Formula	Space group	Method	Bulk modulus [GPa]
La2Bi4O9	C2	DFT-r2SCAN	78
ZnNi9O10	P-1	r2SCAN+U	211
ZnV2O4	P1	r2SCAN+U	188
Sc3RuRh2Ga3	P-62m	DFT-r2SCAN	129